DFT results

1. HfZrO4 (space group Pc), Ti on Hf's site next to interstitial H, polar orthorhombic phase, Hf and Zr in alternate (001) planes, charge -3, spin 1, about C1 symmetry, nucleus: Zr with 7 O at 2.07 to 2.34 Å, 3.4 Å from the atom with the most spin: DD-PBE0 on HSE06 geometries (remark: not checked against measurements) C_Q(⁹¹Zr) 20.9 MHz
2. monoclinic ZrO2 (space group No. 14), Sc incorporated on the Zr sublattice paired with Ta incorporated on the Zr sublattice, charge +1, spin 1/2, about C1 symmetry, nucleus: Zr with 7 O at 2.06 to 2.23 Å, 2.2 Å from the atom with the most spin: r2SCAN on HSE06 geometries C_Q(⁹¹Zr) -24.1 MHz, Voronoi spin population of the atom -0.014 electrons